Calculated properties

r²SCAN predicts that Ba2RuNbO6 (P4/mmm) has a net magnetic moment μ of 0.12 μB/atom.